Simulation summary

When ScAsS₂ (P1, #1) is calculated with PBEsol, the heat of formation is -1.2 eV per atom. We ran r2SCAN on NaK2OCl (P4/mbm) (remark: doubtful) and found that its heat of formation is -1.6 eV per atom.